1. TeSe₂ (C2, #5), 300 K: r²SCAN+rVV10 κ_lat 2.1 W/m·K, lattice thermal conductivity κl in the absence of isotopic disorder 2.1 W/m·K, phonon thermal conductivity for a grain size of 100 nm 1.6 W/m·K, thermal diffusivity of the lattice 1.5 mm²/s, constant-volume volumetric heat capacity ρc_v 1.39 MJ/(m³ K), Cv-weighted anharmonic phonon linewidth as % of frequency 2.2